Calculated properties

| Formula | Case | Functional | Remark | Log10 of the uptake rate on W(110) over that on SiO2 (150 °C) | Log10 of the uptake rate on W(110) over that on SiO2 (250 °C) | Log10 of the uptake rate on W(110) over that on SiO2 (350 °C) |
|---|---|---|---|---|---|---|
| bare tungsten(110) versus amorphous SiO₂, OH coverage 4.1 nm⁻² | initial uptake of dicarbonyl(cyclopentadienyl)cobalt with no inhibitor, precursor pressure at the surface 10 Pa | transition-state theory on rev-vdW-DF2//r²SCAN+rVV10 (no better than guessing on published processes) | this method missed its lab check on sticking probabilities; first steps on ideal surfaces, not a film's selectivity; one patch of a glass that a learned potential made; the slab has a lower form; this approach missed its lab check on selectivity; uptake on SiO2 may be too low; uptake on W(110) may be too high | 18.4 | 15.8 | 13.9 |